When amorphous SiO2 with a Zr3Ir metal gate is calculated with r²SCAN with HSE06 band edges (remark: a learned potential made the glass; doubtful), the φBp is 5.69 eV.
We ran r²SCAN with HSE06 band edges on amorphous HfO2 with an Ir3Ba metal gate (remark: a learned potential made the glass; doubtful) and found that its φBp is 4.10 eV.
When amorphous ZrO2 with a Ni3La metal gate is calculated with r²SCAN with HSE06 band edges (remark: a learned potential made the glass; doubtful), the φBp is 4.32 eV.
We ran r²SCAN with HSE06 band edges on amorphous Al2O3 with an Al3Cu metal gate (remark: a learned potential made the glass; doubtful) and found that its φBp is 4.78 eV.
We ran r²SCAN with HSE06 band edges on amorphous SiO2 with an AuCo metal gate (remark: a learned potential made the glass; doubtful) and found that its φBp is 4.43 eV.
When amorphous HfSiO4 with an IrY metal gate is calculated with r²SCAN with HSE06 band edges (remark: a learned potential made the glass; doubtful), the φBp is 5.06 eV.
We ran r²SCAN with HSE06 band edges on amorphous Al2O3 with an AlHf metal gate (remark: a learned potential made the glass; doubtful) and found that its φBp is 4.62 eV.
We ran r²SCAN with HSE06 band edges on amorphous HfO2 with a Sn3Ir metal gate (remark: a learned potential made the glass; doubtful) and found that its φBp is 3.73 eV.